First-principles data

compound	symmetry	case	method	work function [eV]
Sc3HfCo4	Pmmm	(010) surface, ending in ScHfCo2 over Sc2Co2	r2SCAN	4.2
HfZrN2	R-3m	(10-14) slab, HfZrN2 termination above HfZrN2	r2SCAN	2.1
orthorhombic Ni2Ge	-	(101) slab, Ge termination above Ni and 2 Ni	r2SCAN	4.8
Sc3Ni2Zn3	P-62m	(10-10) slab, a half-occupied layer of ScZn termination above Zn	r2SCAN	3.7